Calculated properties

the trigonal Ta2FeBa3O9(10-11) surface in P-3m1, trigonal was studied in DFT-r2SCAN, where its γ_surf equals 1.12 J/m2.

Within DFT-r2SCAN, the hexagonal Zn3Ag2Ca(11-20) surface in P6/mmm, hexagonal is found to have a γ_surf of 0.96 J/m2.

the hexagonal InHgLu(10-13) surface in P63mc, hexagonal was studied in DFT-PBEsol, where its γ_surf equals 1.13 J/m2.

The (30-1) surface of Be2Sn2AsP3 in C2 was studied in r2SCAN+rVV10, where its γ_surf equals 1.15 J/m2.

Within DFT-r2SCAN, the orthorhombic UCa2BaN4(110) surface in Fmm2, orthorhombic is found to have a γ_surf of 1.09 J/m2.

Within DFT-r2SCAN, the tetragonal Ga5FeMn4(101) surface in P4/mmm, tetragonal is found to have a γ_surf of 1.48 J/m2.

Within r2SCAN+rVV10, the tetragonal Cu3GeSe4(102) surface in I-42m, tetragonal is found to have a γ_surf of 0.64 J/m2.

The (001) surface of MnFe6Ge in Cmmm was studied in DFT-r2SCAN, where its γ_surf equals 2.17 J/m2.

the orthorhombic Zn4RhNi3(010) surface in Pmmm, orthorhombic (NM calculation) was studied in DFT-r2SCAN, where its γ_surf equals 1.84 J/m2.

Within DFT-r2SCAN, the tetragonal Zn2Cu5Ge(114) surface in I4/mmm, tetragonal is found to have a γ_surf of 1.11 J/m2.

The (21-31) surface of MgRhP in P-62m was studied in DFT-r2SCAN, where its γ_surf equals 1.25 J/m2.

the hexagonal GeSb4Te7(10-12) surface was studied in r2SCAN+D4, where its γ_surf equals 0.37 J/m2.

Within DFT-r2SCAN, the wurtzite BP(21-30) surface is found to have a γ_surf of 1.73 J/m2.

the orthorhombic SnZr3C(010) surface in Cmcm, orthorhombic was studied in DFT-r2SCAN, where its γ_surf equals 1.67 J/m2.

The (20-1) surface of Y2FeSi2 in C2/m was studied in DFT-r2SCAN, where its γ_surf equals 1.02 J/m2.

the monoclinic PaRb2F7(11-1) surface in C2/c, monoclinic was studied in DFT-r2SCAN, where its γ_surf equals 0.24 J/m2.

Within r2SCAN+U, the tetragonal WNiSr2O6(101) surface in I4/m, tetragonal is found to have a γ_surf of 1.21 J/m2.

the A15 BiNb3(210) surface was studied in DFT-r2SCAN, where its γ_surf equals 1.91 J/m2.

the orthorhombic InZnAsTe(010) surface in Pmm2, orthorhombic was studied in DFT-r2SCAN, where its γ_surf equals 0.41 J/m2.

the triclinic FeC3O3S(001) surface in P-1, triclinic (NM calculation) was studied in DFT-r2SCAN, where its γ_surf equals 0.02 J/m2.

Within DFT-r2SCAN, the tetragonal AuWTi(001) surface in P4/nmm, tetragonal is found to have a γ_surf of 1.58 J/m2.

the orthorhombic CuP3O9(001) surface in P212121, orthorhombic was studied in r2SCAN+U, where its γ_surf equals 0.48 J/m2.

the orthorhombic RuNb8(131) surface in Fmmm, orthorhombic was studied in r2SCAN+rVV10, where its γ_surf equals 2.91 J/m2.

Within r2SCAN+rVV10, the monoclinic Rh3Te4(20-1) surface in C2/m, monoclinic is found to have a γ_surf of 0.52 J/m2.

Within DFT-r2SCAN, the rhombohedral Sn2Pd2NbSc(11-26) surface in R3m, rhombohedral (remark: may be polar) is found to have a γ_surf of 1.65 J/m2.

the mullite-type Ga4Bi2O9(010) surface was studied in DFT-r2SCAN, where its γ_surf equals 0.70 J/m2.

The (0001) surface of Y4AlN3 in P63/mmc was studied in DFT-r2SCAN, where its γ_surf equals 1.63 J/m2.

the monoclinic Mg3CaGeN4(001) surface in Cm, monoclinic was studied in DFT-r2SCAN, where its γ_surf equals 1.50 J/m2.

the orthorhombic In3AsSe2S(121) surface in Pmn21, orthorhombic was studied in r2SCAN+rVV10 (remark: perhaps lowered by a distortion), where its γ_surf equals 0.59 J/m2.

Within r2SCAN+U+rVV10, the cubic Fe2Cu3CaSb2O12(201) surface in Pn-3, cubic (remark: may be polar) is found to have a γ_surf of 1.81 J/m2.

the rhombohedral ReAg2Cl6(0001) surface in R-3, rhombohedral was studied in r2SCAN+rVV10, where its γ_surf equals 0.16 J/m2.

Within DFT-r2SCAN, the rhombohedral As4S10(10-11) surface in R3c, rhombohedral is found to have a γ_surf of 0.03 J/m2.